optB88-vdW on rev-vdW-DF2 geometries run on (111) face of bare copper, ordered monolayer of the amine C6H7N (R-NH2 → RNH2*, R = phenyl) (remark: not checked against measurements; a small difference, which magnifies errors; at one density or more, not every molecule is bonded to the surface) finished: ΔE per added molecule (3.64 → 4.55 molecules/nm², ΔE < 0 favorable) = -1.0 eV, ΔE per added molecule (4.55 → 5.21 molecules/nm², ΔE < 0 favorable) = 0.4 eV
r²SCAN+rVV10 run on a-HfO2 slab with 6.7 surface OH per nm², inhibitor layer of benzenethiol (bound by PhSH + OH* → C6H5S* + H2O), A = 1.19 nm² per cell (remark: this method missed its lab check on layers' densities and losses; one patch of a glass that a learned potential made; the full layer is unfavourable at 200 °C and 100 Pa) finished: ΔE_rxn per added molecule, 3.3 → 4.2 nm⁻² = 0.41 eV, ΔE_rxn per added molecule, 4.2 → 5 nm⁻² = 1.46 eV